First-principles data

Crystal & Symmetry & Case & Theory & Remark & Conduction band minimum below the vacuum level [eV] & experiment \\
\hline
Bi$_2$O$_2$Se & I4/mmm & (101) surface plane, 3.7 Å film & DFT-PBEsol & - & 3.45 & - \\
In$_4$GaAs$_4$Sb & R3m & (11-20) surface plane, 8.6 Å film & DFT-PBEsol & - & 4.01 & - \\
Sn$_2$GeSeTe$_2$ & P3m1 & (11-20) surface plane, 6.5 Å film & hybrid DFT (HSE06) & - & 4.05 & - \\
Mg$_5$S$_3$Se$_2$ & Cm & (010) surface plane, 4.1 Å film & DFT-PBE & - & 3.22 & - \\
SnGeSiN4 & P21/m & (010) surface, 4.7 Å film & DFT (r2SCAN) & - & 5.64 & - \\
SnSSe & - & atomically thin sheet & DFT-PBEsol & doubtful & 5.26 & - \\
rock-salt MgSe & - & (110) surface plane, 3.9 Å film & HSE06@PBE & - & 3.34 & - \\
CsGeBr$_2$Cl & Cm & (010) surface plane, 8.0 Å film & rSCAN & - & 2.78 & - \\
Zn$_3$S$_2$Se & Imm2 & (100) surface plane, 9.6 Å film & DFT-PBEsol & - & 3.71 & - \\
wurtzite AlP & P6$_3$mc & (11-20) surface plane, 11.7 Å film & hybrid DFT (HSE06) & - & 3.65 & - \\
SnGeSSe & Pmc2$_1$ & (110) surface plane, 11.7 Å film & DFT-PBE & - & 3.91 & - \\
Pb$_5$SSe$_4$ & I4/mmm & (110) surface plane, 9.1 Å film & DFT-PBEsol & - & 3.76 & - \\
Bi$_2$In$_2$As$_3$Br$_3$ & - & atomically thin sheet & DFT (r2SCAN) & doubtful & 4.91 & - \\
Li$_2$ClF & P4/mmm & (110) surface plane, 11.9 Å film & r²SCAN+D3(BJ) & doubtful: the cells may differ in a second way, such as a distortion that only some of them made, so their differences needn't come from the stated change & 0.71 & - \\
LaYO$_3$ & P2$_1$/m & (010) surface plane, 7.5 Å film & DFT-PBEsol & - & 1.33 & - \\
ScNbO$_4$ & Pmn2$_1$ & (100) surface plane, 6.8 Å film & DFT-PBE & - & 3.59 & - \\
GeSe$_2$ & Fdd2 & (010) surface plane, 21.6 Å film & DFT (LDA) & - & 4.52 & - \\
Sb2Se2Te & R3m & sheet, 2 layers & LAK & doubtful & 4.86 & - \\
InSb & - & thin film exposing the (110) face, about 11 Å thick, with As for the outermost Sb & PBE0@PBE & - & 3.66 & - \\
NaZnAs & P4/nmm & (100) surface plane, 8.2 Å film & vdW-DF-cx & - & 3.02 & - \\
In2GaAl2As5 & R3m & (11-20) surface, 4.2 Å film & DFT-PBE & - & 3.63 & - \\
Al$_5$GaAs$_6$ & P31m & (10-10) surface plane, 12.1 Å film & r²SCAN+D3(BJ)-ATM & - & 3.94 & - \\
AlSb & F-43m & (110) surface, 8.7 Å film & DFT-PBE & - & 4.08 & electron affinity = 3.65 eV (single crystal, (110) face, photoelectric threshold minus gap) \\
In$_3$GaAs$_4$ & Cm & (010) surface plane, 8.5 Å film & DFT-PBEsol & - & 4.02 & - \\
PdF$_2$ & Pa-3 & (001) surface plane, 10.5 Å film & DFT (r2SCAN) & doubtful: the cells may differ in a second way, such as a distortion that only some of them made, so their differences needn't come from the stated change & 6.20 & - \\
BiSb & R3m & (11-20) surface, 6.7 Å film & HSEsol & doubtful: the step to a band edge, which was taken from another method's bands, may not hold here & 4.30 & - \\
InGa$_4$P$_5$ & R3m & (11-20) surface plane, 5.9 Å film & DFT (LDA) & - & 5.04 & - \\
InGaP$_2$ & Pmn2$_1$ & (110) surface plane, 10.7 Å film & DFT-PBE & - & 3.46 & - \\
Bi$_2$Te$_3$ & R-3m & atomically thin sheet, 2 layers & PBE+D3(BJ) & - & 4.41 & Bi2Te3 (R-3m): electron affinity = 5.2 eV \\
Mo$_2$S$_3$Se & C2/m & atomically thin sheet, 1 layer & DFT (LDA) & doubtful & 4.54 & - \\
BN & - & Ge on the N site in a sheet, 1 in 16 & HSEsol & - & 4.19 & - \\
MgCd$_4$S$_4$Te & I-4m2 & (100) surface plane, 6.4 Å film & WC & - & 3.81 & - \\